{"formula": "aqueous reaction H2O + H4O6Si4 (SMILES O1[SiH]2O[SiH]3O[SiH]1O[SiH](O2)O3) → H6O7Si4 (SMILES O[SiH]1O[SiH]2O[SiH](O)O[SiH](O1)O2)", "case": "1 mol dm⁻³ in pure water, undissociated forms, no explicit solvent", "xc": "PBE0-D3(BJ)/SMD//B3LYP-D4", "remark": "checked against only a few measurements", "reaction Gibbs energy ΔrG at 25 °C [kJ mol⁻¹]": -56.9}
{"formula": "Ru(0001) with a quarter monolayer of atomic oxygen adsorbed at hcp hollows in a (2×2) arrangement", "case": "C atom (in C11H13Hf; bonded to 3 H and Hf) of reacted HfCp2Me2 (split into C11H13Hf (on O) and CH3 (on Ru)), adsorption density 0.99 nm⁻²", "xc": "RPBE ΔSCF on r2SCAN+rVV10 geometries", "remark": "its lab check passed, but had no case like this; other products may be lower", "binding energy of the C 1s photoemission line (zero at the Fermi level, calibrated using one measured line) [eV]": 282.70}
{"formula": "orthorhombic LiBaGe₂", "sg": "Pnma, no. 62", "case": "r2SCAN-relaxed structure, b < a < c", "xc": "r2SCAN + Boltzmann transport with a constant mean free path", "remark": "not checked against measurements", "transverse Lorentz-force magnetoresistance Δρ/ρ (mean over three axes, B × MFP = 100 T nm) [%]": 0.69, "transverse Lorentz-force magnetoresistance Δρ/ρ (mean over three axes, B × MFP = 1000 T nm) [%]": 32, "orbital contribution to the longitudinal magnetoresistance at Bλ = 100 T nm, averaged over x, y and z [%]": 0.47, "orbital contribution to the longitudinal magnetoresistance at Bλ = 1000 T nm, averaged over x, y and z [%]": 17}
{"formula": "Al(N(CH₃)₃)* → Al* + N(CH₃)₃* on the Co(0001) surface", "xc": "RPBE//rev-vdW-DF2", "remark": "this method puts whole depositions too far uphill", "ΔE_rxn (species adsorbed separately) [eV]": 0.89}
{"formula": "a-SiCN:H with 39 at.% H (modeled as Si₃₆N₂₂C₂₈H₅₄)", "case": "reaction Si-C + HCl → Si-Cl + H-C of one molecule with one Si-C bond, bond with the minimum transition-state energy among those sampled", "xc": "PBE0-D3(BJ) on r2SCAN+rVV10 geometries", "remark": "barely checked against measurements; the glass is a bond-switching model; probably about 0.2 eV too low, to judge by coupled cluster on molecules; the molecule may have easier ways to react", "barrier height from the molecule's lowest-energy configuration adjacent to the bond [eV]": 0.31}
{"formula": "H-covered Si(001)-2×1", "case": "reaction GeH4(g) + H* → GeH3* + H2(g) (exchange with a surface group; the molecule's Ge atom gives one of its own H atoms to the leaving group, and takes the surface's) at a surface Ge atom next to Si, 2.36 nm² cell", "xc": "transition-state theory on RPBE//r2SCAN+rVV10", "remark": "not checked against measurements", "lg(r/s⁻¹) per free surface site, gas → TS, 1 Torr, 400 °C": -11.5, "lg(r/s⁻¹) per free surface site, gas → TS, 1 Torr, 600 °C": -7.6, "lg(r/s⁻¹) per free surface site, gas → TS, 1 Torr, 800 °C": -5.2, "lg(r/s⁻¹) per free surface site, gas → TS, 1 Torr, 1000 °C": -3.4}
{"formula": "amorphous multicomponent oxide with In, Ga and Zn cations in a mole ratio of 10:1:1", "case": "O atom (bonded to 3 In; 2.68 Å from the defect) at an O vacancy holding two H (charge +2; as one H on metal and a hydroxyl; the missing O was bonded to 3 In and 1 Zn; nearest metals In at 1.9 Å, In at 2.3 Å, Zn at 2.6 Å, In at 2.8 Å and In at 3.4 Å)", "xc": "DFT (r2SCAN)", "remark": "not checked against measurements; a learned potential made the glass; without the cell's charged background, about 0.2 eV higher per unit of positive charge; with the core hole its sign may differ", "ΔEB(O 1s, initial state) with respect to the pristine-film O average [eV]": 0.04, "O 1s binding energy shift in the initial-state approximation, relative to the same atom without the defect [eV]": 0.48}
{"formula": "amorphous multicomponent oxide with In, Ga and Zn cations in a mole ratio of 2:1:1", "case": "Zn atom (bonded to 4 O at 1.95 to 2.09 Å), quenched structure 2, no defects", "xc": "LAK on r2SCAN geometries", "remark": "such values missed their lab check; a learned potential made the glass", "zinc-67 quadrupolar coupling C_Q [MHz]": 54.4}
{"formula": "Mg + Cl system (two neutral atoms in free space)", "case": "state: lowest found, energy reference: free atoms", "xc": "scalar-relativistic CCSD(T)", "remark": "not checked against measurements", "E_int at R = 0.125 Å [eV]": 10371.5, "E_int at R = 0.15 Å [eV]": 7617.1, "E_int at R = 0.2 Å [eV]": 4443.4, "E_int at R = 0.25 Å [eV]": 2791.4, "E_int at R = 0.3 Å [eV]": 1872.9, "E_int at R = 0.35 Å [eV]": 1332.0}
{"formula": "Si(111) with one H bonded to every outermost Si atom", "case": "etch step (*Si)GeBr3 + Br(g) → *Si• + GeBr4(g) (Br• breaking the last Ge-Si back bond, from the Ge side), 1.15 nm^2 surface supercell", "xc": "rev-vdW-DF2//r2SCAN+rVV10", "remark": "not checked against measurements; without the halogen atom's spin-orbit coupling", "initial-state adsorption energy E_ads (negative values indicate binding) [eV]": -0.42, "reaction energy from the separated reactants to the separated products [eV]": -0.38, "E(adsorbed products) − E(separated reactants) [eV]": -0.77}
{"formula": "vacancy-compensated Sc-doped Pca2₁ ZrO₂, Sc on 6.25% of cation sites and vacancies on 1.56% of O sites", "case": "(001) film, in-plane biaxial strain -3%, a single quasi-random Zr₃₀Sc₂O₆₃ configuration", "xc": "DFT (PBEsol)", "remark": "not checked against measurements", "unit-cell edge length a [Å]": 5.089, "lattice constant b [Å]": 4.898, "cell parameter c [Å]": 5.189}
{"formula": "reaction Mo((CH3)3CN)2(N(CH3)2)2* + O* → Mo((CH3)3CN)2(CH3NCH2)(N(CH3)2)* + OH* on Mo(110)", "xc": "harmonic transition-state theory on RPBE//rev-vdW-DF2", "base-10 logarithm of the per-site forward rate constant in s⁻¹ at 200 °C and unit coverages": -2.3, "base-10 logarithm of the per-site forward rate constant in s⁻¹ at 300 °C and unit coverages": 0.4, "base-10 logarithm of the per-site forward rate constant in s⁻¹ at 400 °C and unit coverages": 2.2, "common logarithm of the rate constant of the back reaction in s⁻¹ per site, at 300 °C and unit coverages": -0.9}